DFT results

formula & symmetry & case & functional & remark & result \\
\hline
BiSb$_3$Te$_6$ & - & (010) thin film, around 8 Å in thickness, indices relative to the ordered structure's axes, outermost Te exchanged for Se & DFT-PBEsol & - & avg. NN distance r$_{NN}$ 2.826 Å; thickness t measured between outermost atomic centres 7.306 Å; nearest-neighbor distance between a substituted site and the rest of the film 2.691 Å \\
MnS$_2$ & P6$_3$mc & nanosheet, 2-layer slab & rev-vdW-DF2 & - & avg. NN distance r$_{NN}$ 2.319 Å; thickness t measured between outermost atomic centres 8.400 Å; mean interlayer distance 5.701 Å \\
Zr$_4$AsN$_2$S(11$\bar{2}$0) surface & P$\bar{6}$m2 & 6.8 Å thick & DFT (r2SCAN) & - & avg. NN distance r$_{NN}$ 2.305 Å; film thickness measured between the outermost atomic centers 5.817 Å; shortest nearest-neighbor distance 2.157 Å \\
Y$_4$IrAg$_3$(110) surface & P4/mmm & 9.9 Å thick & DFT (r2SCAN) & - & avg. NN distance r$_{NN}$ 2.931 Å; film thickness measured between the outermost atomic centers 7.792 Å; shortest nearest-neighbor distance 2.755 Å \\
α-PbCl2-type MnF$_2$(001) surface & - & 3.4 Å thick & hybrid DFT (HSE06) & not the ground state & avg. NN distance r$_{NN}$ 2.061 Å; film thickness measured between the outermost atomic centers 1.873 Å; shortest nearest-neighbor distance 2.061 Å \\
Pt3In & P63/mmc & (0001) surface, 11.5 Å film & DFT (r2SCAN) & - & avg. NN distance r$_{NN}$ 2.799 Å; film thickness measured between the outermost atomic centers 9.501 Å; shortest nearest-neighbor distance 2.779 Å \\
Mg$_3$BN$_3$(110) surface & P4/mmm & 6.5 Å thick & hybrid DFT (HSE06) & - & avg. NN distance r$_{NN}$ 1.740 Å; film thickness measured between the outermost atomic centers 4.492 Å; shortest nearest-neighbor distance 1.339 Å \\
WReTe$_4$ & P$\bar{1}$ & nanosheet, 2-layer slab & r2SCAN+D3(BJ) & - & avg. NN distance r$_{NN}$ 2.692 Å; thickness t measured between outermost atomic centres 11.34 Å; mean interlayer distance 7.102 Å \\